Calculations on a Pca2_1 Hf0.5Zr0.5O2 (101) slab in vacuum (8 cation layers) (polarization along the c axis, alternating Hf/Zr layers, coverage of 4 H2O per 37 Å² on each surface) with r2SCAN+rVV10 (remark: not checked against measurements; it may have no barrier to the lower form; some molecules are loosely bound and turn easily; sensitive to the arrangement of H; only metastable; the k-mesh can miss a band edge) yield an ionization energy at the positive polar face of 3.72 eV and an ionisation potential at the negatively polarised face of 5.96 eV.
Calculations on a slab model of the tetragonal HfO2 (110) surface (P42/nmc, free-standing, 6 cation layers) (indexed in a 3.6 × 3.6 × 5.2 Å basis, double-sided HF adsorption, 1 per side per 26 Å² cell) with one-shot HSE06 on r2SCAN+rVV10 orbitals and geometries (remark: not checked against measurements; it may have no barrier to the lower form; sensitive to the arrangement of H; only metastable; the k-mesh can miss a band edge) yield a mean ionization potential (IP) of the top and bottom surfaces of 8.52 eV, an electron affinity averaged over both surfaces of 2.63 eV and a computed band gap (counting any surface states) of 5.9 eV.